At the LAK on r²SCAN geometries level, a Ga atom (bonded to 4 O; 3.09 Å from the defect) at an O vacancy holding one H (charge +1; as H on metal; the missing O was bonded to 3 In and 1 Zn; nearest metals Zn at 2.0 Å, In at 2.0 Å, In at 2.7 Å, In at 3.1 Å and Ga at 3.3 Å) in amorphous InGaZnO4 quenched at 3 K/ps (remark: such values missed their lab check; a learned potential made the glass) shows a ⁷¹Ga quadrupolar coupling constant C_Q of 7.5 MHz.
At the LAK on r²SCAN geometries level, a Ga atom (bonded to 5 O; 3.75 Å from the defect) at interstitial H (charge -1; as H on metal; nearest metals Ga at 1.6 Å, Ga at 2.1 Å, Ga at 2.8 Å, Ga at 2.8 Å and Ga at 3.5 Å) in Ga2O3 (amorphous) (remark: such values missed their lab check; a learned potential made the glass; usually not the lowest form at this charge) shows a ⁷¹Ga quadrupolar coupling constant C_Q of 13.4 MHz.
At the r²SCAN with semicore states level, a Ga atom (bonded to 4 O at 1.84 to 1.95 Å) in amorphous oxide with a metal composition of In:Ga:Zn = 2:2:1 (quenched, defect-free, sample ID 7) (remark: such values missed their lab check; a learned potential made the glass) shows a ⁷¹Ga quadrupolar coupling constant C_Q of 19.9 MHz.